Computed values

According to harmonic transition-state theory on optB88-vdW//rev-vdW-DF2, the reaction AlH(CH3)2* → Al(CH3)2* + H* on Al/Ni-terminated NiAl(110) precovered with 2.4 dmap per nm² (1.64 nm² cell, dmap: 1-dimethylamino-2-propoxide) (remark: the same calculation in rev-vdW-DF2 missed its lab check on clean surfaces' barriers; the layer rearranges into a higher form than its reference, and a lower one may exist; an adsorbed state may be short-lived; the layer has a lower arrangement that the search missed; only an estimate, as no saddle converged) has a log10 of the forward rate constant in s⁻¹ (200 °C) of 12.9, a log10 of the forward rate constant in s⁻¹ (300 °C) of 12.8 and a log10 of the forward rate constant in s⁻¹ (400 °C) of 12.7.

At the harmonic transition-state theory on optB88-vdW//rev-vdW-DF2 level, IrH(PF3)4* dissociation into IrH(PF3)3* and PF3* on Ir(111) with 5.6 preadsorbed CO per nm² (slab cell with a surface area of 1.61 nm²) (remark: the same calculation in rev-vdW-DF2 missed its lab check on clean surfaces' barriers; an adsorbed state may be short-lived; no saddle was found on the path) shows a log10 of the forward rate constant in s⁻¹ (200 °C) of 3.4, a log10 of the forward rate constant in s⁻¹ (300 °C) of 5.1 and a log10 of the forward rate constant in s⁻¹ (400 °C) of 6.3.

According to harmonic transition-state theory on optB88-vdW//rev-vdW-DF2, CH2CN* → CHCN* + H* on Co/Si-terminated CoSi2(110) (remark: the same calculation in rev-vdW-DF2 missed its lab check on barriers) has a log10 of the forward rate constant in s⁻¹ (200 °C) of 5.4, a log10 of the forward rate constant in s⁻¹ (300 °C) of 6.8, a log10 of the forward rate constant in s⁻¹ (400 °C) of 7.8 and a log10 of the backward rate constant in s⁻¹ (300 °C, per site at unit coverages) of 8.2.

According to harmonic transition-state theory on RPBE//rev-vdW-DF2, the reaction Ru(CO)5* → Ru(CO)4* + CO* on Ru(0001) precovered with 7.5 CO per nm² (1.59 nm² cell) (remark: a ligand is bound by another atom than usual; an adsorbed state may be short-lived; the saddle has no imaginary mode on a rigid slab; may be too fast, as any rise to the separated fragments isn't counted) has a log10 of the forward rate constant in s⁻¹ (200 °C) of 11.9, a log10 of the forward rate constant in s⁻¹ (300 °C) of 12.3 and a log10 of the forward rate constant in s⁻¹ (400 °C) of 12.5.

At the harmonic transition-state theory on optB88-vdW//rev-vdW-DF2 level, the reaction Rh(EtCp)(chd)* → Rh(cyclo[CH2CHCHCHCHCH])(EtCp)* + H* on Rh(211) precovered with 7.9 NH per nm² (1.78 nm² cell, chd: 1,3-cyclohexadiene) (remark: the same calculation in rev-vdW-DF2 missed its lab check on clean surfaces' barriers; may be too fast, as any rise to the separated fragments isn't counted) shows a log10 of the forward rate constant in s⁻¹ (200 °C) of -2.6, a log10 of the forward rate constant in s⁻¹ (300 °C) of 0.1, a log10 of the forward rate constant in s⁻¹ (400 °C) of 1.9 and a log10 of the reaction probability per collision from the gas (300 °C, if the layer doesn't block it) of -7.7.

At the harmonic transition-state theory on r2SCAN+rVV10//rev-vdW-DF2 level, the reaction Si3H8* → SiH3SiH2SiH2* + H* on Ru/Si-terminated CsCl-type RuSi(110) precovered with 12.3 F per nm² (slab cell with a surface area of 0.97 nm²) (remark: the same calculation in rev-vdW-DF2 missed its lab check on clean surfaces' barriers; the surface itself rearranges; the layer rearranges into a lower form than its reference; an adsorbed state may be short-lived; it may split as it lands; the layer has a lower arrangement that the search missed; counts from the reactant's rearranged layer; may include a further rebuilding of the surface) shows a log10 of the forward rate constant in s⁻¹ (200 °C) of 8.5, a log10 of the forward rate constant in s⁻¹ (300 °C) of 9.3 and a log10 of the forward rate constant in s⁻¹ (400 °C) of 9.8.

At the harmonic transition-state theory on optB88-vdW//rev-vdW-DF2 level, the reaction Cu(P(CH3)3)(Cp)* → Cu(Cp)* + P(CH3)3* on Al-terminated θ-CuAl2(001) precovered with 15.9 Al per nm² (slab cell with a surface area of 1.83 nm²) (remark: the same calculation in rev-vdW-DF2 missed its lab check on clean surfaces' barriers; an adsorbed state may be short-lived; may be too fast, as any rise to the separated fragments isn't counted) shows a log10 of the forward rate constant in s⁻¹ (200 °C) of 8.9, a log10 of the forward rate constant in s⁻¹ (300 °C) of 9.6 and a log10 of the forward rate constant in s⁻¹ (400 °C) of 10.1.

At the harmonic transition-state theory on r2SCAN+rVV10//rev-vdW-DF2 level, the elementary step Si2H6_ad → 2 SiH3_ad on Mo(110) with a F precoverage of 7.1 × 10¹⁴ atoms/cm² (slab cell with a surface area of 1.12 nm²) (remark: the same calculation in rev-vdW-DF2 missed its lab check on clean surfaces' barriers; the layer rearranges into a higher form than its reference, and a lower one may exist; an adsorbate has partly split; an adsorbed state may be short-lived; it may split as it lands; no saddle, and the path may rise further) shows a log10 of the forward rate constant in s⁻¹ (200 °C) of 8.3 and a log10 of the forward rate constant in s⁻¹ (300 °C) of 9.1.

At the harmonic transition-state theory on RPBE//rev-vdW-DF2 level, Al(CH3CH(CH2)CH3)(CH2CHCH2)* → Al(CH3CH(CH2)CH3)* + CH2CHCH2* on the Al-terminated Ni2Al3(10-11) surface (remark: the saddle has no imaginary mode on a rigid slab; the barrier may be too low, as DFT didn't follow the whole path) shows a log10 of the forward rate constant in s⁻¹ (200 °C) of 11.9, a log10 of the forward rate constant in s⁻¹ (300 °C) of 12.0, a log10 of the forward rate constant in s⁻¹ (400 °C) of 12.0 and a log10 of the backward rate constant in s⁻¹ (300 °C, per site at unit coverages) of 5.4.

At the harmonic transition-state theory on rev-vdW-DF2 level, the reaction Sc(N(CH3)2)3* → Sc(N(CH3)2)2* + N(CH3)2* on Al/Sc-terminated Al3Sc(111) precovered with 10.3 H per nm² (slab cell with a surface area of 2.03 nm²) (remark: this method missed its lab check on clean surfaces' barriers; the surface itself rearranges; may be too fast, as any rise to the separated fragments isn't counted) shows a log10 of the forward rate constant in s⁻¹ (200 °C) of 2.0, a log10 of the forward rate constant in s⁻¹ (300 °C) of 3.8 and a log10 of the forward rate constant in s⁻¹ (400 °C) of 5.1.

According to harmonic transition-state theory on rev-vdW-DF2, fluorine abstraction from adsorbed Al(N(CH3)2)2F by the aluminum/ruthenium-terminated (110) face of RuAl to leave Al(N(CH3)2)2 and F on the surface (remark: this method missed its lab check on barriers) has a log10 of the forward rate constant in s⁻¹ (200 °C) of 1.2, a log10 of the forward rate constant in s⁻¹ (300 °C) of 3.5, a log10 of the forward rate constant in s⁻¹ (400 °C) of 5.2, a log10 of the backward rate constant in s⁻¹ (300 °C, per site at unit coverages) of 11.8 and a log10 of the reaction probability per collision from the gas (300 °C) of 0.0.

According to harmonic transition-state theory on rev-vdW-DF2, the NH–H bond-breaking step NH2* → NH* + H* on Al-terminated D023-ZrAl3(110) (remark: this method missed its lab check on barriers) has a log10 of the forward rate constant in s⁻¹ (200 °C) of 0.5, a log10 of the forward rate constant in s⁻¹ (300 °C) of 2.7, a log10 of the forward rate constant in s⁻¹ (400 °C) of 4.3 and a log10 of the backward rate constant in s⁻¹ (300 °C, per site at unit coverages) of 3.0.

According to harmonic transition-state theory on rev-vdW-DF2, the reaction Rh(CH2CHCH2)(CO)2* → Rh(CH2CCH2)(CO)2* + H* on Si-terminated MnP-type RhSi(011) (axes b < a < c) precovered with 12.6 Si per nm² (1.58 nm² cell) (remark: this method missed its lab check on clean surfaces' barriers; an adsorbed state may be short-lived; the barrier may be too high, as the path starts above the reactants' lowest state; the search may have missed a lower arrangement of the layer; may be too fast, as any rise to the separated fragments isn't counted) has a log10 of the forward rate constant in s⁻¹ (200 °C) of -6.2, a log10 of the forward rate constant in s⁻¹ (300 °C) of -2.7 and a log10 of the forward rate constant in s⁻¹ (400 °C) of -0.3.

At the harmonic transition-state theory on RPBE//rev-vdW-DF2 level, the reaction Co(EtCp)2* + H* → Co(EtCp)* + EtCpH* on Co(0001) (EtCpH: 1-ethylcyclopentadiene) (remark: the path may rise further; an H atom lies under the surface at this top, so a lower path may exist; only an estimate, as no saddle converged) shows a log10 of the forward rate constant in s⁻¹ (200 °C, per site at unit coverages) of -5.6, a log10 of the forward rate constant in s⁻¹ (300 °C, per site at unit coverages) of -2.5, a log10 of the forward rate constant in s⁻¹ (400 °C, per site at unit coverages) of -0.3 and a log10 of the backward rate constant in s⁻¹ (300 °C, per site at unit coverages) of -4.8.

At the harmonic transition-state theory on rev-vdW-DF2 level, the decomposition of CH3CH(CH3)NC(CH2)NCH(CH2)CH2* into CH3C(CH3)NC(CH2)NCH(CH2)CH2* and H* over Ni/Si-terminated NiSi(010) (lattice constants ordered b < a < c) (remark: this method missed its lab check on barriers) shows a log10 of the forward rate constant in s⁻¹ (200 °C) of 4.3, a log10 of the forward rate constant in s⁻¹ (300 °C) of 6.0, a log10 of the forward rate constant in s⁻¹ (400 °C) of 7.2 and a log10 of the backward rate constant in s⁻¹ (300 °C, per site at unit coverages) of 7.7.

At the harmonic transition-state theory on optB88-vdW//rev-vdW-DF2 level, the reaction Ti(cyclo[CCHCHCHCH])* → Ti* + cyclo[CCHCHCHCH]* on Si/Ti-terminated C54-TiSi2(131) (axes a < b < c) (remark: the same calculation in rev-vdW-DF2 missed its lab check on barriers; DFT didn't follow the whole path) shows a log10 of the forward rate constant in s⁻¹ (200 °C) of -5.3, a log10 of the forward rate constant in s⁻¹ (300 °C) of -2.0, a log10 of the forward rate constant in s⁻¹ (400 °C) of 0.3 and a log10 of the backward rate constant in s⁻¹ (300 °C, per site at unit coverages) of 2.3.